We ran GGA-PBEsol on Cl replacing O (next to 1 Ni and 3 Sc) in calcium scandium nickel oxide CaSc₄NiO₈ (R3m, rhombohedral) (1 of 16 replaced) and found that its M_tot per cell is 3 μB and its largest single-site spin moment (m_max) is 1.520 μB.
We ran LDA on a (100) slab of Ti-V-W compound TiVW (P4/nmm, tetragonal) (9.3 Å thick layer) (remark: doubtful: it includes the strain energy of another functional's geometry) and found that its surface energy γ is 3.0 J/m².